Within PBE+D3(BJ), Fe2P-type BaI2 (remark: without LO-TO splitting) is found to have a highest-frequency Γ mode without LO–TO splitting of 110 cm^-1.
Within WC, CdZnSe2 (P3m1) (remark: without LO-TO splitting) is found to have a highest-frequency Γ mode without LO–TO splitting of 216 cm^-1.
In2CTe (R3m) was studied in PBE+D4 (remark: without LO-TO splitting), where its highest-frequency Γ mode without LO–TO splitting equals 484 cm^-1.
Within MACE-MPA-0 (machine-learned potential), Zn3O2Se (Imm2) (remark: without LO-TO splitting) is found to have a highest-frequency Γ mode without LO–TO splitting of 425 cm^-1.
Cd2BiCl (P-6m2) was studied in PET-OMat-S (machine-learned potential) (remark: without LO-TO splitting), where its highest-frequency Γ mode without LO–TO splitting equals 155 cm^-1.
Within DFT (PBEsol), NaZn2Ge2 (I4/mmm) (uniaxial [001] strain of -2%) (remark: without LO-TO splitting) is found to have a highest-frequency Γ mode without LO–TO splitting of 262 cm^-1.
Within r2SCAN meta-GGA, a sheet of WMoSe4 (+3% biaxial strain in its plane) (remark: without LO-TO splitting) is found to have a highest-frequency Γ mode without LO–TO splitting of 330 cm^-1.
Within PBE+D3(BJ), PbSnP2 (R3m) (remark: without LO-TO splitting) is found to have a highest-frequency Γ mode without LO–TO splitting of 368 cm^-1.
Within MACE-MPA-0 (machine-learned potential), Au2CuSn3 (C2/m) (remark: without LO-TO splitting) is found to have a highest-frequency Γ mode without LO–TO splitting of 179 cm^-1.
Within DFT (PBEsol), YLuO3 (P3m1) (uniaxial [0001] strain of +2.4%) (remark: without LO-TO splitting) is found to have a highest-frequency Γ mode without LO–TO splitting of 526 cm^-1.
Within PET-OMat-S (machine-learned potential), HfAg3 (P63/mmc) (remark: without LO-TO splitting) is found to have a highest-frequency Γ mode without LO–TO splitting of 158 cm^-1.
β-Li3Sb (same cell size and shape as Li3Bi) was studied in DFT (PBE) (remark: without LO-TO splitting), where its highest-frequency Γ mode without LO–TO splitting equals 303 cm^-1.